Computed values

When the Ti_Zr–Y_Zr complex in monoclinic O2Zr (P21/c) (charge 0, spin 1/2, about C1 symmetry, nucleus: Zr with 7 O at 2.01 to 2.35 Å, 2.19 Å from the atom with the most spin) is calculated with PBEsol on HSE06 geometries (remark: a lower, rearranged state exists; the isotropic part lacks core polarization), the axial hyperfine parameter b of ⁹¹Zr (defined by A∥ = a + 2b) is -0.73 MHz.